Computed values

[r2SCAN+rVV10] TlAgZrCl6 (P-31c): electrons per atom (filled shells, Tl 6s) = 2.0, band centre from the valence band top (filled shells, Tl 6s) = -3.35 eV, electrons per atom (filled shells, Tl 6p) = 0.7, electrons per atom (filled shells, Ag 4d) = 9.9, band centre from the valence band top (filled shells, Ag 4d) = -1.55 eV, electrons per atom (filled shells, Zr 4d) = 2.4